DFT results

r2SCAN, against HSE06's band edges predicts that B replacing Si in CaSiP2 in P41212 has a depth of the donor charge transition level from the CBM of 0.89 eV, an energy separation between the deepest defect level and the nearest band edge of 0.83 eV and a dopant acceptor level above the VBM of 0.83 eV.